* Hg2PbS2Se (C2, #5): HSE06 hybrid DFT calculated Eg^dir 2.270 eV
* Al4InAs4Sb (I-4m2, #119): LAK calculated Eg^dir 1.690 eV
* Ge2S3H2 (R-3, #148), -1.5% biaxial strain in the (0001) plane: r2SCAN meta-GGA calculated Eg^dir 2.965 eV
* PbSn3Te4 (Pm-3m, #221): HSE06 hybrid DFT calculated Eg^dir 0.250 eV
* In3ZnAsTe4 (P1, #1): HSE06 hybrid DFT calculated Eg^dir 1.380 eV
* Al7InAs7P (Cm, #8), at 8 GPa: DFT (PBEsol) calculated Eg^dir 1.177 eV
* PbSrK2Si2O7 (P3, #143), on the lattice of K2SrPbGe2O7: MN12-SX calculated Eg^dir 4.448 eV, median optical transition energy 10.38 eV
* tetradymite-type Bi2Te2Se: HSE06+D3 calculated Eg^dir 0.644 eV; vs experiment: band gap 0.3 eV
* Pt2HfS6 (C2/m, #12): HSE06+D3(BJ) calculated Eg^dir 2.137 eV
* As4S3Te3, two-dimensional structure, +3% biaxial strain in its plane: WC calculated Eg^dir 0.978 eV
* C6H5BrN2 (P-1, #2), at 4 GPa: DFT-LDA calculated Eg^dir 1.759 eV
* AlGa4InAs6 (Pmm2, #25), on the lattice of InGa4AlP6: HSE06 hybrid DFT calculated Eg^dir 1.888 eV, median optical transition energy 5.404 eV